With r2SCAN, we obtain for V substituting for Sb in Cu3SbSe4 in I-42m (1 in 4) a lattice parameter a of 5.630 angstrom, a lattice constant c of 11.17 angstrom, a doped-site bond distance d_avg, averaged over the 4 nearest neighbours of 2.338 angstrom and a relative variation of the volume per atom of -2.310 %.

With r2SCAN, we obtain for intermetallic AuCuIn4 in P4/mmm, no. 123 a lattice parameter a of 4.532 angstrom and a lattice constant c of 6.507 angstrom.

With HSE06, we obtain for strontium aluminum bismuth oxide (Sr2AlBiO6) in I4/m, no. 87 a lattice parameter a of 5.559 angstrom, a lattice constant c of 8.030 angstrom, a density of 6.788 g/cc, an average nearest-neighbor distance ⟨d_NN⟩ of 2.073 angstrom and a shortest nearest-neighbor distance of 1.918 angstrom.

With r2SCAN, we obtain for a Hf substitutional on Zr in L12 Rh3Zr in Pm-3m, no. 221 (1/8 substitution) a lattice parameter a of 3.928 angstrom, a doped-site bond distance d_avg, averaged over the 12 nearest neighbours of 2.769 angstrom and a relative variation of the volume per atom of -0.131 %.

Calculations on copper cobalt nickel oxide (CuCoNiO4) in Imma, no. 74 with r2SCAN yield a lattice parameter a of 5.675 angstrom, a cell length b of 5.724 angstrom and a lattice constant c of 8.020 angstrom.

Calculations on an I substitutional on Cl (3-fold site) in cesium beryllium chloride (CsBeCl3) in C2/m, no. 12 (1/18 substitution) with HSE06 yield a lattice parameter a of 11.78 angstrom, a cell length b of 9.061 angstrom, a lattice constant c of 5.820 angstrom, a doped-site bond distance d_avg, averaged over the 2 nearest neighbours of 2.494 angstrom and a relative variation of the volume per atom of 2.785 %.

With PBEsol, we obtain for a thin (001)-oriented layer of Sr2SbBr (approximately 10 Å thick, {100} in cubic notation) a lattice parameter a of 6.473 angstrom, an average nearest-neighbor distance ⟨d_NN⟩ of 3.226 angstrom and a distance between the outermost atomic planes of 7.063 angstrom.

With r2SCAN, we obtain for an Al substitutional on Mg in intermetallic MgPt2 in I41/amd, no. 141 (1/8 substitution) a lattice parameter a of 3.912 angstrom, a lattice constant c of 23.95 angstrom, a doped-site bond distance d_avg, averaged over the 12 nearest neighbours of 2.781 angstrom and a relative variation of the volume per atom of -0.637 %.

With r2SCAN, we obtain for Sc2AsTe in C2/m, no. 12 a lattice parameter a of 6.895 angstrom, a cell length b of 3.981 angstrom, a lattice constant c of 7.071 angstrom, a density of 5.292 g/cc, an average nearest-neighbor distance ⟨d_NN⟩ of 2.777 angstrom and a mean separation ⟨d⟩ between scandium and its 6 closest neighbors of 2.849 angstrom.

Calculations on a Mg substitutional on Cu in anti-ReO3 Cu3N (1/24 substitution) with r2SCAN yield a lattice parameter a of 3.795 angstrom, a doped-site bond distance d_avg, averaged over the 2 nearest neighbours of 1.982 angstrom and a relative variation of the volume per atom of 0.479 %.

With r2SCAN, we obtain for a Li substitutional on Ga in GaNb4C2P in P-6m2, no. 187 (1/4 substitution) a lattice parameter a of 3.235 angstrom, a lattice constant c of 12.48 angstrom, a doped-site bond distance d_avg, averaged over the 6 nearest neighbours of 2.867 angstrom and a relative variation of the volume per atom of 0.305 %.

With PBEsol, we obtain for a Re substitutional on Pt (4-fold site) in platinum silicide (Pt2Si) in P31m, no. 157 (1/18 substitution) a lattice parameter a of 6.418 angstrom, a lattice constant c of 3.606 angstrom, a doped-site bond distance d_avg, averaged over the 4 nearest neighbours of 2.411 angstrom and a relative variation of the volume per atom of 0.379 %.